Formula & Space group & System & Theory & Result \\
\hline
Rb2SeCl3I3 & #160 & at 4 gigapascals & PBEsol & a-axis length 7.251 Å; lattice parameter c 17.14 Å; density 4.704 g cm⁻³; ⟨dNN⟩ 2.762 Å; smallest first-neighbour distance of chlorine 2.458 Å; longest center-to-vertex distance in the Cl coordination polyhedron 2.458 Å \\
Sb2Se3 & Pnma & +1.5% uniaxial strain along [010] & PBE+D3(BJ) & longest center-to-vertex distance in the Sb coordination polyhedron 3.115 Å; mean strain normal to the load axis -0.504 % \\
HgZnTe2 & P3m1 & +0.5% uniaxial strain along [0001] & PBEsol & frequency of the lowest Γ-point optical mode (negative values denote imaginary frequencies) 22.13 cm⁻¹ \\
perovskite KNiF3 & Pm-3m & +1.6% biaxial strain in the (001) plane & CHGNet 0.3.0+D3(BJ) (machine-learned potential) & strain energy Es 2.053 meV atom⁻¹; avg. in-plane stress (+ = tension) 1.553 GPa \\